{"compound": "ThRu2Ge2", "space_group": "I4/mmm", "system": "(100) surface, 6.4 Å film", "method": "MACE-MPA-0 (machine-learned potential)", "surface energy [J/m2]": 1.6}
{"compound": "HfTe2 (hafnium ditelluride)", "space_group": "P-3m1, No. 164", "system": "ultrathin sheet, 3-layer", "method": "LDA", "density of states within about 0.2 eV of the Fermi level [states/eV per atom]": 0.294}
{"compound": "β-AlGaO3", "space_group": "C2/m", "method": "PBE", "energy of mixing from Al2O3 and Ga2O3 in the C2/m structure [meV/atom]": -6.753}
{"compound": "PdNi", "space_group": "R-3m, No. 166", "system": "(10-10) facet, film 5.4 angstroms in thickness", "method": "PBEsol", "surface energy [J/m2]": 2.1}